Pb7Se4Te3 (Cm), Cl substituting for Se (site 2 of 4), 1 in 12 | SevenNet-0 (machine-learned potential) | substitutional energy: -0.9 eV